{"formula": "Si", "case": "Au(Si)-O(i), charge 0, spin 1/2, about Cs symmetry, nucleus: Si with 4 Si at 2.36 Å, 3.83 Å from the atom with the most spin, mean of 2 alike", "xc": "hybrid DFT (HSE06)", "remark": "the isotropic part lacks core polarization", "principal ²⁹Si hyperfine value (smallest in size) [MHz]": -18.3, "principal ²⁹Si hyperfine value (middle in size) [MHz]": -19.0, "principal ²⁹Si hyperfine value (largest in size) [MHz]": -32.1}
{"formula": "4H-SiC", "case": "B(Si)-V(C), 4H polytype, charge 0, spin 1/2, on the hexagonal site of C and the quasi-cubic site of Si, about Cs symmetry, nucleus: Si with 4 C at 1.88 Å, 3.04 Å from the atom with the most spin, mean of 2 alike", "xc": "hybrid DFT (HSE06)", "remark": "the isotropic part lacks core polarization", "principal ²⁹Si hyperfine value (smallest in size) [MHz]": -23.2, "principal ²⁹Si hyperfine value (middle in size) [MHz]": -23.8, "principal ²⁹Si hyperfine value (largest in size) [MHz]": -30.0}
{"formula": "quartz (SiO2)", "sg": "P3221", "case": "C(O)-P(Si), charge 0, spin 1/2, about C1 symmetry, nucleus: Si with 3 O at 1.62 to 1.63 Å and 1 C at 1.77 Å, 1.77 Å from the atom with the most spin", "xc": "hybrid DFT (HSE06)", "remark": "the isotropic part lacks core polarization", "principal ²⁹Si hyperfine value (smallest in size) [MHz]": 42.3, "principal ²⁹Si hyperfine value (middle in size) [MHz]": 47.9, "principal ²⁹Si hyperfine value (largest in size) [MHz]": 49.4}
{"formula": "beta-Si3N4", "sg": "P63/m", "case": "point defect As(N), charge -1, spin 1/2, on the N site with 3 Si at a mean 1.74 Å, about C1 symmetry, nucleus: Si with 4 N at 1.70 to 1.73 Å, 4.75 Å from the atom with the most spin", "xc": "hybrid DFT (HSE06)", "remark": "this charge is never the stable one; the isotropic part lacks core polarization", "principal ²⁹Si hyperfine value (smallest in size) [MHz]": -67.1, "principal ²⁹Si hyperfine value (middle in size) [MHz]": -67.3, "principal ²⁹Si hyperfine value (largest in size) [MHz]": -77.5}